First-principles data

SrPtAuIn (R3m, rhombohedral)
functional: r²SCAN
optical dielectric constant (real part, 633 nm): -7.9
ε_2 at 633 nm: 7.5

Ba2Pd3ZnSn4 (P-4m2, tetragonal)
functional: r²SCAN
optical dielectric constant (real part, 633 nm): -7.8
ε_2 at 633 nm: 14

LuH3 (P-3c1, trigonal)
functional: r²SCAN
optical dielectric constant (real part, 633 nm): 9.8
ε_2 at 633 nm: 1.1

BiCuSe3 (C2/m, monoclinic)
functional: r²SCAN+rVV10
optical dielectric constant (real part, 633 nm): 8.4
ε_2 at 633 nm: 12

ScRuZn (I4mm, tetragonal)
functional: r²SCAN
optical dielectric constant (real part, 633 nm): 7.3
ε_2 at 633 nm: 21

Ba2Pt4AgZn3 (P-4m2, tetragonal)
functional: r²SCAN
optical dielectric constant (real part, 633 nm): -1.0
ε_2 at 633 nm: 14

Sr2PdPtZn (Imm2, orthorhombic)
functional: r²SCAN
optical dielectric constant (real part, 633 nm): -1.6
ε_2 at 633 nm: 9.0

CeNiP2 (I-4m2, tetragonal)
functional: r²SCAN
optical dielectric constant (real part, 633 nm): 3.7
ε_2 at 633 nm: 19

Fe5B6 (Cmmm, orthorhombic)
functional: r²SCAN
optical dielectric constant (real part, 633 nm): 2.7
ε_2 at 633 nm: 17

Y3RhPt2Zn3 (P-62m, hexagonal)
functional: r²SCAN
optical dielectric constant (real part, 633 nm): -7.9
ε_2 at 633 nm: 13

Ti4MoN4 (I4/m, tetragonal)
functional: r²SCAN
optical dielectric constant (real part, 633 nm): -0.18
ε_2 at 633 nm: 27

Ba3In3Sn8 (Immm, orthorhombic)
functional: r²SCAN
optical dielectric constant (real part, 633 nm): -9.3
ε_2 at 633 nm: 21

TlNi2S2 (I4/mmm, tetragonal)
functional: r²SCAN
optical dielectric constant (real part, 633 nm): 5.7
ε_2 at 633 nm: 8.2

Ti6CBi (R-3m, rhombohedral)
functional: r²SCAN
optical dielectric constant (real part, 633 nm): 4.1
ε_2 at 633 nm: 31

Zr4C2Te (R-3m, rhombohedral)
functional: r²SCAN
optical dielectric constant (real part, 633 nm): -0.07
ε_2 at 633 nm: 12

TaNb3Mo (P-1, triclinic)
functional: r²SCAN
optical dielectric constant (real part, 633 nm): -2.6
ε_2 at 633 nm: 23